Calculated properties

Calculations on an In atom (bonded to 6 O at 2.11 to 2.37 Å) in amorphous phase of In-Ga-Zn-O with 1:3:6 cation stoichiometry (defect-free, melt-quenched sample 6) with r²SCAN with semicore states (remark: such values missed their lab check, which had only other elements; a learned potential made the glass) yield a C_Q(¹¹⁵In) of 190 MHz. With r²SCAN molecular dynamics, we obtain for a recoiling Sb atom in Sb2Te3 (tetradymite structure, bonded to 6 Te, 140-atom cell at 0 K, at r2SCAN+rVV10's lattice, kicked about 3° off [10-10], 42° from pointing at a bonded neighbour, on a line that passes 2.1 Å from the Te atom 2.4 Å ahead) a greatest distance of the primary recoil atom from its original site for an initial kinetic energy of 6.91 eV of 3.07 Å, a greatest distance of the primary recoil atom from its original site for an initial kinetic energy of 8.29 eV of 3.39 Å, a greatest distance of the primary recoil atom from its original site for an initial kinetic energy of 9.09 eV of 3.53 Å and a greatest distance of the primary recoil atom from its original site for an initial kinetic energy of 9.95 eV of 3.67 Å. Calculations on the reaction Hf(CNCH3)2* + 4 Cl* → Hf vacancy + HfCl4(CNCH3)2(g) at a top Hf atom (originally bonded to 4 O and 3 Cl) on surface-chlorinated monoclinic HfO2(-111) (Cl coverage: 9.2 atoms/nm²) (in-plane supercell area: 1.31 nm2) with ωB97M-V//r²SCAN+rVV10 (remark: not checked against measurements; a state may be metastable; includes the strain of a crowded layer; may include a rearrangement of the surface) yield a desorption energy of the etching product of 2.41 eV. With r²SCAN+rVV10, we obtain for the band of the Hf-O stretch of OH bonded to two Hf (mixed with the skeletal bend at Hf bonded to three Cl and two O; one mode per cell) at the reacting site after the step Hf-O-H* + HfCl4 → Hf-O-HfCl3* + HCl (earlier: HfCl4 binds at O-H and loses Cl as HCl, then H2O replaces the grafted group's Cl with OH, releasing HCl (three times)) on α-cristobalite SiO2(101) with a single-silanol density of 4.9 nm⁻² (slab model with a cell area of 1.6 nm²) (remark: the product may have lower forms) an average length of the bonds undergoing the stretching vibration of 2.088 Å, a k_∥ (Cartesian, interatomic, along the bond) of 9.7 eV/Å² and a participation of the named motion in the band of 34 %. With G0W0@ωB97X-D3(BJ)//ωB97X-D3(BJ), we obtain for gaseous Al(acac)3 (name: tris(acetylacetonato)aluminium) a binding energy of occupied level 1, counted from the highest, with levels of like energy grouped of 8.4 eV. Calculations on Mo on Al's site in wurtzite AlN [P63mc] (net spin 1 μB at charge +2 and 2 μB at charge +1) with DD-r²SCAN (remark: such values missed their lab check) yield a classical (Franck-Condon) emission energy for radiative electron capture at charge +2 of 3.89 eV, a vertical photoionisation energy for electron release from charge state +1 of 5.50 eV, a vertical photoluminescence energy for hole capture at charge +1 of 1.15 eV and an E_abs for hole photoemission to the valence band from q = +2 (vertical) of 2.76 eV. With RPBE//rev-vdW-DF2, we obtain for the reaction Si3H8* → SiH3SiHSiH3* + H* on Si-terminated TaSi2(10-12) precovered with 15.7 F per nm² (1.53 nm² cell) (remark: the surface itself rearranges; the layer rearranges into a lower form than its reference; an adsorbed state may be short-lived; it may split as it lands; the layer has a lower arrangement that the search missed; counts from the reactant's rearranged layer; the top may be too high, as its layer is in a higher form than the reactant's; the search may have missed a lower arrangement of the layer; may include a further rebuilding of the surface; the reactant is unbound in this method, so this means little) an activation energy (E_a) relative to the adsorbed reactant state of 2.19 eV. Calculations on interstitial H near the interface of SiO2 on the polar faces of Al0.25Ga0.75N (0.0 Å into the amorphous SiO2 from interface 2, the N face, (000-1), of Al0.25Ga0.75N against SiO2, bonded to 1 O at charge +1, bonded to 1 N at charge -1, Fermi level at the VBM of Al0.25Ga0.75N, against H2 molecules) with HISS (remark: one site in one model; its depth differs with its charge; not checked against measurements) yield a defect formation energy in charge state +1 of -2.87 eV. Calculations on a surface Zr atom (bonded to 6 O, and to S of the adsorbate; 1.6 Å below the adsorbate-free surface's top heavy atom) beside intact adsorbed MeSH on hydroxylated (-111) face of monoclinic-phase ZrO2 bearing 4.5 bridging OH groups per square nanometer (adsorbed at an areal density of 0.75/nm²) with PBEsol ΔSCF on r²SCAN+rVV10 geometries (remark: its lab check passed, but had no case like this; at best metastable, as a reacted form is lower; less sure for a transition metal in a compound) yield a Zr 3d5/2 relative binding energy (substrate line set to zero) of -0.26 eV. With HISS, we obtain for interstitial chlorine in amorphous indium gallium zinc oxide (In:Ga:Zn = 2:3:1) (where the charge -1 state is a chloride ion with Cl bound to one Zn at 2.40 Å and one In at 2.50 Å, Fermi energy at the conduction band edge, relative to half a Cl2 molecule) (remark: a learned potential made the glass; not checked against measurements; one site in one model; includes a lasting rearrangement of the glass) a formation energy in charge state -1 of -2.67 eV. With r2SCAN, we obtain for an In atom (bonded to 6 O; 3.08 Å from the defect) at interstitial H (charge -1; as a hydroxyl; nearest metals Zn at 2.5 Å, Zn at 2.5 Å, Zn at 2.7 Å, Ga at 2.8 Å and In at 3.1 Å) in amorphous In-Ga-Zn oxide (In:Ga:Zn = 1:1:2) (remark: such values missed their lab check, which had only other elements; a learned potential made the glass; it may ionize in a larger cell; metals trap two of the electrons, and in HSE06 such forms are almost never as stable as charge +1; includes a lasting rearrangement of the glass) a C_Q(¹¹⁵In) of 155 MHz and an EFG tensor asymmetry of 0.64. With HSE06, we obtain for oxygen vacancy near the HfO2/Ge(001) interface (1.1 Å into the amorphous HfO2 from interface 2, the lower (001) face of Ge against HfO2, at a site bonded to 1 Ge + 1 Hf) (remark: one site in one model; one charge is only metastable; includes a wider rearrangement of the stack; a nearby site is lower; a lower state of another sort isn't counted; not converged with the cell's size; this method missed its lab check; includes rebonding) an optical (vertical) transition level ε_opt(-1→0) above the valence band edge of Ge of 0.67 eV, a relaxation energy after the vertical transition from charge -1 to 0 of 1.23 eV and a 1D configuration coordinate offset ΔQ, charge states 0/-1 of 35.7 amu^½ Å.